{"formula": "ordered Hf0.8Zr0.2C", "sg": "C2/m", "case": "(110) surface plane, t_film = 9.3 Å", "xc": "GGA-PBEsol", "surface energy σ [J m-2]": 3.84}
{"formula": "ordered Ga0.2Al0.8As", "sg": "Cm", "case": "H_i (q = 0) center, 30-atom host supercell", "xc": "GGA-PBE", "max. displacement of host atoms [angstrom]": 0.494}
{"formula": "Nb4FeSe8", "sg": "C2/m", "case": "nanosheet, 1-layer slab", "xc": "GGA-PBE", "remark": "doubtful: it includes the strain energy of another functional's geometry", "E_form [eV/atom]": -0.76}
{"formula": "silver(I) nitrite", "sg": "Imm2", "case": "nanosheet, 1-layer slab", "xc": "DFT-LDA", "energy of cleavage [J m-2]": 0.52}
{"formula": "In4Sb2AsP", "sg": "P-42m", "xc": "GGA-PBE", "volume per atom [A^3/atom]": 32.1}
{"formula": "RuCoNiGe6", "sg": "P3m1", "xc": "GGA-PBE", "electronic DOS in a window of about ±0.2 eV centered on the Fermi energy [states/eV per atom]": 0.496}
{"formula": "B32 LiCd", "case": "(111) surface plane, t_film = 15.3 Å", "xc": "GGA-PBEsol", "avg. NN distance r_NN [angstrom]": 2.820, "film thickness (nucleus to nucleus) [angstrom]": 14.07, "shortest interatomic distance d_min [angstrom]": 2.764}
{"formula": "TiV3O8", "sg": "P2/m", "xc": "GGA-PBE", "unit-cell parameter a [angstrom]": 4.601, "lattice parameter b [angstrom]": 2.871, "c-axis length [angstrom]": 9.222, "β (conventional cell) [deg]": 90.35}
{"formula": "ordered Sn0.25Si0.25Ge0.5", "sg": "C2/m", "case": "(001) surface plane, H-capped slab of thickness 14.2 Å", "xc": "GGA-PBE", "surface energy γ relative to the bulk crystal and gas-phase H2 [J m-2]": 0.504}
{"formula": "NaSnN", "sg": "P6_3mc", "case": "(11-20) surface plane, t_film = 10.0 Å", "xc": "vdW-DF-C09", "calculated minimum direct band gap [eV]": 0.770}
{"formula": "InGaAlAs3", "case": "(100)-oriented film, ~8 Å thick ({100} of the parent tetragonal lattice), outermost As replaced by P", "xc": "PW91", "VBM depth below vacuum [eV]": 5.26}
{"formula": "HfZrTi2N4", "sg": "I4/mmm", "case": "(100) surface, 4.4 Å film", "xc": "GGA-PBEsol", "work function φ [eV]": 2.60}
{"formula": "TiSn3S7Se", "sg": "Cm", "case": "nanosheet, 1-layer slab", "xc": "HSE", "calculated minimum direct band gap [eV]": 1.330}
{"formula": "rock-salt aluminium arsenide", "sg": "Fm-3m", "case": "Se_As center, 1-in-27 replacement", "xc": "vdW-DF-cx", "remark": "doubtful", "electronic DOS in a window of about ±0.4 eV centered on the Fermi energy [states/eV per atom]": 0.311}
{"formula": "Ta2Se4S", "sg": "Cm", "xc": "vdW-DF-cx", "volume per atom [A^3/atom]": 22.3}
{"formula": "CoPtSi4", "sg": "R-3m", "case": "(11-20) surface plane, t_film = 7.7 Å", "xc": "GGA-PBEsol", "avg. NN distance r_NN [angstrom]": 2.325, "film thickness (nucleus to nucleus) [angstrom]": 6.017, "shortest interatomic distance d_min [angstrom]": 2.264}
{"formula": "CaCuO2", "sg": "P4/mmm", "case": "In_Cu center, 1-in-8 replacement", "xc": "PBE+D3(BJ)", "remark": "doubtful: it includes the strain energy of another functional's geometry", "substitution energy E_sub [eV]": -0.54}
{"formula": "monoclinic molybdenum(IV) telluride", "xc": "PBE+D3(BJ)", "mean interlayer d-spacing [angstrom]": 6.621}
{"formula": "BaAg2HfO4", "sg": "C2/m", "xc": "MACE-MPA-0 (machine-learned potential)", "remark": "without LO-TO splitting", "ω_max(Γ) [cm⁻¹]": 604}
{"formula": "FeSi-type ruthenium monosilicide", "case": "(001) surface plane, t_film = 11.8 Å", "xc": "r²SCAN", "surface energy σ [J m-2]": 2.29}
{"formula": "ZrWAlC", "sg": "P-6m2", "xc": "GGA-PBE", "electronic DOS in a window of about ±0.4 eV centered on the Fermi energy [states/eV per atom]": 0.518}
{"formula": "ordered InSe0.5S0.5", "sg": "P3m1", "case": "nanosheet, 1-layer slab", "xc": "HSE06@PBE", "calculated minimum direct band gap [eV]": 2.533}
{"formula": "ScInSe3", "sg": "P3m1", "case": "sheet, 3 layers", "xc": "PBE+D3(BJ)", "remark": "doubtful", "work function φ [eV]": 3.56}
{"formula": "YCuCoP2", "sg": "I-4m2", "case": "(100) surface, 5.8 Å film", "xc": "MACE-MPA-0 (machine-learned potential)", "surface energy σ [J m-2]": 1.40}